Simulation summary

[DD-PBE0] amorphous indium zinc oxide (2:1 In:Zn) with one O replaced by Cl (remark: a learned potential made the glass; not checked against measurements; only 4 of 8 sites gave a value; a lower hop is often missed; one hop doesn't show how mobile it is; the sites that gave a value needn't be typical): standard deviation over sites of the lowest single-hop barrier for Cl migration, charge +1 = 0.97 eV
[LAK on r2SCAN geometries] amorphous In-Zn oxide (In:Zn = 5:1), In atom (bonded to 6 O; 2.59 Å from the defect) at interstitial H (charge +1; as a hydroxyl; nearest metals In at 2.5 Å, In at 2.6 Å, In at 2.7 Å, In at 2.8 Å and Zn at 2.9 Å) (remark: such values missed their lab check, which had only other elements; a learned potential made the glass): ¹¹⁵In NMR quadrupolar coupling parameter C_Q = 100 MHz
[HSE] substitutional hafnium (Hf_Al) near the interface in an amorphous HfO2-on-Al2O3 stack, both layers amorphous, d = 0.4 Å from interface 1 into a-Al2O3, local coordination 5 × O (remark: one site in one model; not converged with the cell's size; this method missed its lab check; includes rebonding): unrelaxed trap level (0 → +1, initial-state geometry) above the valence band top of amorphous HfO2 = 2.54 eV, structural relaxation energy after vertical charging, q = 0 to q = +1 = 1.91 eV, ΔQ = (Σ mi ΔR_i²)^½ between charge states +1 and 0 = 8.2 amu^½ Å
[PW6B95-D3(BJ)//ωB97X-D3(BJ)] gas-phase reaction Si(CH3)3(NHSi(CH3)3) + Si(NH2)(OSiH3)3 → Si(CH3)3(NH2) + Si(CH3)3(NHSi(OSiH3)3), second reactant: a molecular model of an amino group on oxide; surface modeled: silicon oxynitride (remark: not checked against measurements): ΔH‡ (298 K, singlet path, vs. separated reactants) = 77.2 kJ mol⁻¹
[harmonic transition-state theory on r2SCAN+rVV10//rev-vdW-DF2] splitting of surface-bound SiH2I2 into adsorbed SiHI2 and one hydrogen adatom on the silicon-terminated (111) face of NiSi2 precovered with 15.6 nickel atoms per square nanometer, lateral cell area: 1.15 nm² (remark: the same calculation in rev-vdW-DF2 missed its lab check on clean surfaces' barriers; an adsorbed state may be short-lived; it may split as it lands): log10(kf/s⁻¹) at 200 °C = 12.2, log10(kf/s⁻¹) at 300 °C = 12.4, log10(kf/s⁻¹) at 400 °C = 12.5
[r²SCAN] amorphous Ru50Ti50 with one Ru atom replaced by Ge, averaged over sites (remark: a learned potential made the glass): electrons lost by Ge according to Bader charge analysis = -0.81 e, volume of the Bader basin of Ge = 17.9 Å^3, local magnetic moment of Ge = 0 μ_B, nearest-neighbor distance of Ge = 2.51 Å
[ωB97M-V//r2SCAN+rVV10] bare α-Al2O3(0001), reaction Al* + 3 HCl(g) + THF(g) → Al vacancy holding 3 H + AlCl3(THF)(g) at a top Al atom (originally bonded to 3 O), 1.37 nm² cell (remark: not checked against measurements): overall reaction energy per atom removed = -2.90 eV
[RPBE on rescaled r2SCAN geometries] TiAl (titanium aluminide) [P4/mmm, no. 123], freestanding 0.93-nm-diameter nanowire oriented along the [110] direction, four-atom-cell indices, 12 atoms/period as Al6Ti6, 300 K, current along the axis (remark: not checked against measurements; a lower magnetic state may have been missed): ballistic conductance for a Fermi level shift of -0.2 eV = 4.77 G₀, ballistic conductance for a Fermi level shift of -0.1 eV = 3.99 G₀, ballistic conductance for a Fermi level shift of +0.1 eV = 3.77 G₀, ballistic conductance for a Fermi level shift of +0.2 eV = 4.20 G₀